Simulation summary

1. ScInS3 [Cmc21]: r2SCAN+rVV10 hole density of states mass 0.96 m_e, effective density of valence states at 300 K 2.4e+19 per cm³, distance to the next valence band 0.25 eV
2. CuS2Cl [P21/c, #14]: r2SCAN+rVV10 hole density of states mass 3.5 m_e, effective density of valence states at 300 K 1.7e+20 per cm³, distance to the next valence band 0.00 eV
3. PbBiS2Br [P21/m]: r2SCAN+rVV10 hole density of states mass 2.6 m_e, effective density of valence states at 300 K 1e+20 per cm³, distance to the next valence band 0.00 eV
4. PtO2 [Cmce]: r2SCAN+rVV10 hole density of states mass 19 m_e, effective density of valence states at 300 K 2.1e+21 per cm³, distance to the next valence band 0.00 eV
5. KC2O4N5·2H2O [P1, #1]: r2SCAN+rVV10 hole density of states mass 14 m_e, effective density of valence states at 300 K 1.3e+21 per cm³, distance to the next valence band 0.01 eV
6. AlScTe3 [Ama2, #40]: r2SCAN+rVV10 hole density of states mass 0.59 m_e, effective density of valence states at 300 K 1.1e+19 per cm³, distance to the next valence band 0.27 eV
7. Mn2HfSe6 [C2/m]: r2SCAN+rVV10 hole density of states mass 0.59 m_e, effective density of valence states at 300 K 1.1e+19 per cm³, distance to the next valence band of its spin 0.06 eV
8. HfTeSe4 [P2/m, #10]: r2SCAN+rVV10 hole density of states mass 0.57 m_e, effective density of valence states at 300 K 1.1e+19 per cm³, distance to the next valence band 0.46 eV
9. PtSnSe4 [C2/m]: r2SCAN+rVV10 hole density of states mass 0.61 m_e, effective density of valence states at 300 K 1.2e+19 per cm³, distance to the next valence band 0.52 eV
10. ordered SnTe0.5Se0.5 [Pmc21, #26]: r2SCAN+rVV10 hole density of states mass 0.57 m_e, effective density of valence states at 300 K 1.1e+19 per cm³, distance to the next valence band 0.20 eV
11. BSeF [Pm, #6]: r2SCAN+rVV10 hole density of states mass 1.6 m_e, effective density of valence states at 300 K 4.9e+19 per cm³, distance to the next valence band 0.80 eV
12. C8H13CdCl2N5O4 [P-1, #2]: r2SCAN+rVV10 hole density of states mass 13 m_e, effective density of valence states at 300 K 1.1e+21 per cm³, distance to the next valence band 0.03 eV